First-principles data

Q: What does r²SCAN+rVV10 give for rhombohedral K5Pa3Te8 (space group R-3m)?
A: The E_f is -1.21 eV/atom.

Q: What does DFT (r2SCAN) give for tetragonal Mn2RhPt9 (space group P4/mmm)?
A: The minimum Mn–Pt interatomic distance is 2.75 Å, the dNN(Pt–Pt) is 2.76 Å and the minimum Rh–Pt interatomic distance is 2.77 Å.

Task: estimate the DFT (r2SCAN) result for tetragonal SrPd4Ga2 (space group P42/mnm).
Answer: mean Bader effective charge QB of Sr 1.38 e, mean Bader effective charge QB of Pd -0.51 e and mean Bader effective charge QB of Ga 0.32 e

Task: estimate the r²SCAN with spin–orbit coupling result for monoclinic Cs2US2Cl4 (space group C2/m).
Answer: spin-splitting energy ΔE (VB) 0.00 meV, spin-splitting parameter α of the valence band 0.00 eV Å, conduction-band spin splitting Δc 0.00 meV and coefficient α of the linear-in-k spin splitting in the conduction band 0.00 eV Å

Task: estimate the DFT (r2SCAN) result for VO(AsO4) (space group Pnma).
Answer: 2p orbital population per O atom (occupied states) 4.8 and occupied O 2p band center relative to the valence band maximum -2.50 eV

Task: estimate the DFT (r2SCAN) result for monoclinic RbOH·H2O (space group P21/c).
Answer: me* 0.46 m0

Task: estimate the DFT (r2SCAN) result for tetragonal CaMgIn (space group I4/mmm).
Answer: PDOS(EF) of calcium 3d orbitals per eV per atom of Ca 0.51, PDOS(EF) of indium 5s orbitals per eV per atom of In 0.020 and PDOS(EF) of indium 5p orbitals per eV per atom of In 0.86

Q: What does DFT (r2SCAN) give for orthorhombic Ba3Au4In4 (space group Immm)?
A: The density of states at the Fermi level is 0.63 per eV per atom.

Task: estimate the r²SCAN+U result for rhombohedral NiAuO2 (space group R-3m).
Answer: ωp 4.36 eV, root mean square (RMS) electron velocity on the Fermi surface 3.91 ×10⁵ m/s, ρλ 11.5 ×10⁻¹⁶ Ω m², minimum plasma frequency 3.37 eV, largest principal plasma frequency 4.77 eV and ρλ product along the best axis 10.2 ×10⁻¹⁶ Ω m²

Task: estimate the DFT (r2SCAN) result for monoclinic Cs2NbF7 (space group C2/c).
Answer: average Bader volume of Cs 35.8 Å^3, average Bader volume of Nb 8.4 Å^3 and average Bader volume of F 15.3 Å^3

Task: estimate the DFT (r2SCAN) result for orthorhombic YCuAl (space group Pnma).
Answer: R at λ = 450 nm 43 %, R at λ = 550 nm 52 %, R at λ = 633 nm 59 % and R at λ = 650 nm 60 %

Task: estimate the DFT (r2SCAN) result for rhombohedral Ba2Mg12Ag5 (space group R-3m).
Answer: average Bader volume of Ba 31.7 Å^3, average Bader volume of Mg 14.0 Å^3 and average Bader volume of Ag 44.1 Å^3